Computed values

When a bilayer of HfSSe (S-Hf-Se from the bottom) on HfSSe (Se-Hf-S from the bottom) midway between AcB CaB and AcB AbC stacking (atomic planes listed from the bottom, A/B/C for anions and a/b/c for cations) is calculated with r2SCAN+rVV10 (remark: not checked against measurements), the energy relative to AcB CaB stacking is 12.30 meV per unit cell and the vdW gap d_vdW (atomic plane to atomic plane) is 3.172 Å.